Simulation summary

- amorphous HfO2 with 6.7 OH per nm², reaction O-H* + MoCl5 → O-MoCl4* + HCl, 1.19 nm² cell, gas at 10 Pa: transition-state theory on ωB97M-V//r2SCAN+rVV10 (remark: not checked against measurements; one patch of a glass that a learned potential made; other bonds change too; with estimated vibrations) Arrhenius activation energy of desorption of the gaseous product (250 °C) 0.47 eV, log10 of the rate constant of desorption of the gaseous product in s⁻¹ (250 °C) 12.3
- methylated amorphous SiO2 (a model of SiOCH), with 2.8 Si-CH3 and 1.4 OH per nm², reaction O-H* + MoCl5 → O-MoCl4* + HCl at a full inhibitor layer of bis(dimethylamino)dimethylsilane (bound by SiMe2(NMe2)2 + H* → SiC4H12N* + C2H7N; 0.7 per nm²), 1.45 nm² cell, gas at 10 Pa: transition-state theory on rev-vdW-DF2//r2SCAN+rVV10 (remark: not checked against measurements; one patch of a glass that a learned potential made; the slab may have a lower form; with estimated vibrations) Arrhenius activation energy of desorption of the gaseous product (400 °C) 0.15 eV, log10 of the rate constant of desorption of the gaseous product in s⁻¹ (400 °C) 12.7
- a-Al<sub>2</sub>O<sub>3</sub> with an OH site density of 7.2 sites/nm², reaction C4H11O3Si* + H* → C4H10 + H2O3Si* at a full inhibitor layer of butyltrihydroxysilane (bound by Si(nBu)(OH)3 + OH* → SiC4H11O3* + H2O; 3.6 per nm²), 1.11 nm² periodic slab model: transition-state theory on optB88-vdW//r2SCAN+rVV10 (remark: r2SCAN+rVV10 missed its lab check on layers' densities and losses; one patch of a glass that a learned potential made; the slab has a lower form) Arrhenius activation energy of desorption of the gaseous product (250 °C) 0.45 eV, log10 of the rate constant of desorption of the gaseous product in s⁻¹ (250 °C) 11.0
- NH<sub>2</sub>/NH-terminated amorphous Si<sub>3</sub>N<sub>4</sub> (4.3 NH<sub>2</sub>/nm², 4.3 NH/nm²), reaction [C5H7O2]* + Ru(tmm)(CO)3 → [C5H7O2]Ru(tmm)(CO)2* + CO (Ru(tmm)(CO)3 = tricarbonyl(trimethylenemethane)ruthenium) at a full inhibitor layer of acetylacetone (enol) (bound by Hacac + NH2* → C5H7O2* + NH3; 3.4 per nm²), 1.16 nm² periodic slab, gas held at 10 Pa: transition-state theory on r2SCAN+rVV10 (remark: not checked against measurements; its edge-sharing tetrahedra may be unusually reactive; one patch of a glass that a learned potential made; the slab has a lower form; with estimated vibrations) Arrhenius activation energy of desorption of the gaseous product (250 °C) 0.12 eV, log10 of the prefactor of desorption of the gaseous product in s⁻¹ (250 °C) 13.6, log10 of the rate constant of desorption of the gaseous product in s⁻¹ (250 °C) 12.4
- a-WO<sub>3</sub> with 4.1 OH/nm² (W native oxide model), reaction O-H* + MoO2Cl2 → O-MoO2Cl* + HCl at a full inhibitor layer of bis(dimethylamino)dimethylsilane (bound by SiMe2(NMe2)2 + 2 H* → SiC4H13N* + C2H7N; 2.0 per nm²), less one molecule per cell,, 1.46 nm² periodic slab, gas held at 10 Pa: transition-state theory on ωB97M-V//r2SCAN+rVV10 (remark: not checked against measurements; one patch of a glass that a learned potential made; with estimated vibrations) Arrhenius activation energy of desorption of the gaseous product (400 °C) 0.35 eV, log10 of the rate constant of desorption of the gaseous product in s⁻¹ (400 °C) 13.1
- NH<sub>2</sub>/NH<sub>3</sub>-terminated AlN(0001), with NH<sub>2</sub> on 3/4 and NH<sub>3</sub> on 1/4 of the topmost Al atoms, reaction Mo(cht)(CO)3 → Mo(cht)(CO)2* + CO (Mo(cht)(CO)3 = tricarbonyl(cycloheptatriene)molybdenum), 1.00 nm² periodic slab, gas held at 10 Pa: transition-state theory on r2SCAN+rVV10 (remark: not checked against measurements; the polar slab has an unscreened field) Arrhenius activation energy of desorption of the gaseous product (250 °C) 0.12 eV, log10 of the prefactor of desorption of the gaseous product in s⁻¹ (250 °C) 13.6, log10 of the rate constant of desorption of the gaseous product in s⁻¹ (250 °C) 12.5
- bare TiN(100) slab, reaction [C2H2N3]* + Ru(tmm)(CO)3 → [C2H2N3]Ru(tmm)(CO)2* + CO (Ru(tmm)(CO)3 = tricarbonyl(trimethylenemethane)ruthenium) at a full inhibitor layer of 1,2,4-triazole (bound by triazole → C2H2N3* + ½ H2; 5.6 per nm²), 1.78 nm² periodic slab, gas held at 10 Pa: transition-state theory on r2SCAN+rVV10 (remark: not checked against measurements; with estimated vibrations) Arrhenius activation energy of desorption of the gaseous product (250 °C) 0.29 eV, log10 of the prefactor of desorption of the gaseous product in s⁻¹ (250 °C) 15.8, log10 of the rate constant of desorption of the gaseous product in s⁻¹ (250 °C) 13.0
- amorphous MoO<sub>3</sub> with an OH density of 4.1 nm⁻², as a model of native Mo oxide, reaction O-H* + Hf(OtBu)4 → O-Hf(OtBu)3* + tBuOH (Hf(OtBu)4 = tetrakis(tert-butoxo)hafnium), 1.46 nm² periodic slab, gas held at 10 Pa: transition-state theory on optB88-vdW//r2SCAN+rVV10 (remark: not checked against measurements; a structure isn't fully relaxed; an upper limit; one patch of a glass that a learned potential made; with estimated vibrations) Arrhenius activation energy of desorption of the gaseous product (250 °C) 0.72 eV, log10 of the rate constant of desorption of the gaseous product in s⁻¹ (250 °C) 6.7
- bare Cu(111), reaction C4H9S* + H2 → BuSH + H* at a full inhibitor layer of butanethiol (bound by BuSH → C4H9S* + ½ H2; 6.1 per nm²), 1.48 nm² cell, gas at 10 Pa: transition-state theory on optB88-vdW//r2SCAN+rVV10 (remark: r2SCAN+rVV10 missed its lab check on layers' densities and losses) Arrhenius activation energy of desorption of the gaseous product (250 °C) 0.86 eV, log10 of the rate constant of desorption of the gaseous product in s⁻¹ (250 °C) 9.7
- a-Ta<sub>2</sub>O<sub>5</sub> with an OH site density of 4.7 sites/nm², reaction O-H* + Hf(OtBu)4 → O-Hf(OtBu)3* + tBuOH (Hf(OtBu)4 = tetrakis(tert-butoxo)hafnium), 1.27 nm² periodic slab, gas held at 10 Pa: transition-state theory on optB88-vdW//r2SCAN+rVV10 (remark: not checked against measurements; one patch of a glass that a learned potential made; the slab has a lower form) Arrhenius activation energy of desorption of the gaseous product (250 °C) 0.94 eV, log10 of the rate constant of desorption of the gaseous product in s⁻¹ (250 °C) 10.0
- hydroxylated monoclinic ZrO<sub>2</sub>(-111) with 4.5 bridging OH nm⁻², reaction C4H12NOSi* + H2O → C4H13NOSi + OH* at a full inhibitor layer of bis(dimethylamino)dimethylsilane (bound by SiMe2(NMe2)2 + H* → SiC4H12N* + C2H7N; 2.3 per nm²), 1.33 nm² periodic slab, gas held at 10 Pa: transition-state theory on rev-vdW-DF2//r2SCAN+rVV10 (remark: r2SCAN+rVV10 missed its lab check on layers' densities and losses) Arrhenius activation energy of desorption of the gaseous product (250 °C) 1.14 eV, log10 of the rate constant of desorption of the gaseous product in s⁻¹ (250 °C) 6.9